First-principles data

A defect pair of a chlorine substitutional on oxygen and a chlorine substitutional on oxygen (Cl_O–Cl_O) in alpha-alumina (charge +1, spin 1/2, about C1 symmetry, nucleus: Cl with 3 Al at 2.13 to 2.28 Å, part of the defect, 2.86 Å from the atom with the most spin) was studied in DD-PBE0 on HSE06 geometries (remark: this charge is never the stable one; the isotropic part lacks core polarization), where its isotropic ³⁵Cl hyperfine coupling a equals 1.88 MHz and its axial ³⁵Cl hyperfine coupling b (A∥ = a + 2b) equals 0.15 MHz.
Cl on O's site next to N on O's site in monoclinic ZrO2 (P21/c) (charge -1, spin 1/2, on the O site with 4 Zr at a mean 2.21 Å and the O site with 3 Zr at a mean 2.09 Å, about C1 symmetry, nucleus: Cl with 3 Zr at 2.42 to 2.63 Å, 2 O at 2.63 to 2.69 Å and 1 N at 2.70 Å, part of the defect, 2.42 Å from the atom with the most spin) was studied in r2SCAN on HSE06 geometries (remark: the isotropic part lacks core polarization; in a test radical the isotropic part was over 25% off the all-electron value), where its isotropic ³⁵Cl hyperfine coupling a equals -2.10 MHz and its axial ³⁵Cl hyperfine coupling b (A∥ = a + 2b) equals -0.25 MHz.
Within PBEsol on HSE06 geometries, a defect pair of a chlorine substitutional on carbon and a vanadium substitutional on silicon in 4H-silicon carbide (4H polytype, charge 0, spin 1, on the quasi-cubic site of C and the quasi-cubic site of Si, about Cs symmetry, nucleus: Cl with 2 Si at 2.23 to 2.24 Å and 1 V at 2.35 Å, part of the defect, 2.35 Å from the atom with the most spin) (remark: the isotropic part lacks core polarization; in a test radical the isotropic part was over 25% off the all-electron value) is found to have an isotropic ³⁵Cl hyperfine coupling a of 0.09 MHz and an axial ³⁵Cl hyperfine coupling b (A∥ = a + 2b) of -1.02 MHz.